the Bethe-Salpeter equation (on r2SCAN's bands) run on B2CaO4 [P21/c, #14] finished: S1 exciton binding energy (BSE) = 1.110 eV, first bright exciton energy above S1 = 17 meV, splitting between the lowest singlet and the first non-dark singlet = 9 meV, total oscillator strength per unit volume of the lowest-energy bright exciton = 0.34 per nm³, first bright exciton's oscillator strength in its most strongly absorbed polarisation = 1.0 per nm³, singlet–triplet exchange splitting of the lowest exciton = 55.1 meV
the Bethe-Salpeter equation (on r2SCAN's bands) run on BaF4Li2 [P2, #3], gap: HSE06 finished: S1 exciton binding energy (BSE) = 1.212 eV, first bright exciton energy above S1 = 594 meV, total oscillator strength per unit volume of the lowest-energy bright exciton = 0.28 per nm³, first bright exciton's oscillator strength in its most strongly absorbed polarisation = 0.8 per nm³, singlet–triplet exchange splitting of the lowest exciton = 35.9 meV
the Bethe-Salpeter equation (on r2SCAN's bands) run on MgCd2WO6 [R3] finished: S1 exciton binding energy (BSE) = 0.937 eV, first bright exciton energy above S1 = 250 meV, total oscillator strength per unit volume of the lowest-energy bright exciton = 1.03 per nm³, first bright exciton's oscillator strength in its most strongly absorbed polarisation = 1.5 per nm³, singlet–triplet exchange splitting of the lowest exciton = 249.1 meV
the Bethe-Salpeter equation (on r2SCAN's bands) run on Ca3Sc2Si3O12 [Ia-3d] finished: S1 exciton binding energy (BSE) = 0.808 eV, splitting between the lowest singlet and the first non-dark singlet = 131 meV, singlet–triplet exchange splitting of the lowest exciton = 124.5 meV
the Bethe-Salpeter equation (on r2SCAN's bands) run on AlH6O6Sc [R-3, #148] finished: S1 exciton binding energy (BSE) = 1.859 eV, first bright exciton energy above S1 = 78 meV, splitting between the lowest singlet and the first non-dark singlet = 0.000 meV, total oscillator strength per unit volume of the lowest-energy bright exciton = 0.11 per nm³, first bright exciton's oscillator strength in its most strongly absorbed polarisation = 0.2 per nm³, singlet–triplet exchange splitting of the lowest exciton = 106.0 meV
the Bethe-Salpeter equation (on r2SCAN's bands) run on AsBeNaO4 [I-4, #82], gap: HSE06 finished: S1 exciton binding energy (BSE) = 1.564 eV, first bright exciton energy above S1 = 476 meV, total oscillator strength per unit volume of the lowest-energy bright exciton = 3.47 per nm³, first bright exciton's oscillator strength in its most strongly absorbed polarisation = 10.4 per nm³, singlet–triplet exchange splitting of the lowest exciton = 503.2 meV
the Bethe-Salpeter equation (on r2SCAN's bands) run on O3PbRb2 [Cmc21, #36] finished: S1 exciton binding energy (BSE) = 0.832 eV, first bright exciton energy above S1 = 0.000 meV, splitting between the lowest singlet and the first non-dark singlet = 0.000 meV, total oscillator strength per unit volume of the lowest-energy bright exciton = 0.39 per nm³, first bright exciton's oscillator strength in its most strongly absorbed polarisation = 1.2 per nm³, singlet–triplet exchange splitting of the lowest exciton = 314.1 meV
the Bethe-Salpeter equation (on r2SCAN's bands) run on BrF5PbSn2 [Cm, #8], gap: HSE06 finished: S1 exciton binding energy (BSE) = 0.465 eV, first bright exciton energy above S1 = 0.000 meV